Simulation summary

WC run on Sr₂LaMn₂O₇ [I4mm], non-spin-polarized (remark: doubtful: it includes the strain energy of another functional's geometry) finished: energy difference ΔE with respect to the ferromagnetically initialised state = 965.4 meV per Mn atom
DFT (PBEsol) run on TlNiInF₆ [P312] finished: bulk modulus = 37 GPa
HSE06+D3(BJ) run on C₁₄H₈S₂ [P2₁/c], cell parameters taken from C₁₄H₈Se₂ (remark: doubtful) finished: hole conductivity effective mass (directional harmonic mean) = 2.960 m_0
EAM (force field) run on FeCoPt5 [R3m], +0.5% uniaxial strain along [0001] finished: strain-induced change in total energy = 0.245 meV per atom, σ_uniaxial (tensile > 0) = 1.123 GPa
r²SCAN+D4 run on ordered InSbS₁.₅Te₁.₅ [P2/m] finished: electronic DOS in a window of about ±0.2 eV centered on the Fermi energy = 0.217 states/eV per atom
r2SCAN meta-GGA run on Na₂CuSbS₄ [Amm2], +1.5% (001) biaxial strain finished: lattice parameter a = 4.318 Å, length of lattice vector b = 7.894 Å, c = 11.87 Å, density = 2.950 g/cm^3, ⟨dNN⟩ = 2.446 Å, shortest Cu nearest-neighbour distance = 2.302 Å
DFT (PBEsol) run on KAlTe₂ [Immm] finished: energy difference ΔE with respect to the C2/c phase = 49.89 meV per atom
PET-OMat-S (machine-learned potential) run on Fe3Co2Ni7 [C2] finished: volume = 11 Å3/atom